Calculated properties

Calculations on the reaction Mo((CH3)3CN)2(N(CH3)2)2* → Mo((CH3)3CN)2(N(CH3)2)* + N(CH3)2* on Si-terminated tetragonal MoSi2(112) precovered with 15.7 Si per nm² (1.65 nm² cell) with r2SCAN+rVV10//rev-vdW-DF2 (remark: the same calculation in rev-vdW-DF2 missed its lab check on clean surfaces' barriers; the surface itself rearranges; the layer rearranges into a lower form than its reference; the search may have missed a lower arrangement of the layer; the layer is metastable; the clean surface was searched harder than the layer; it binds differently on the clean surface) yield a change in transition-state energy from the clean surface, with both energies relative to the gas of 0.25 eV.
Calculations on Bi solute occupying a host-atom site in the Σ5 (210)/[001] symmetric tilt GB of fcc Al (one Bi per 0.18 nm² of grain boundary, 0 K tensile test along the boundary normal without Poisson contraction, 32-site bicrystal, smallest width 4.0 Å, boundary separation 15 Å, strain referenced to the pristine bicrystal length, tensile positive) with RPBE (remark: not fully relaxed) yield a normal stress at 16.5% elongation of 3.4 GPa and a normal stress at 18% elongation of 3.4 GPa.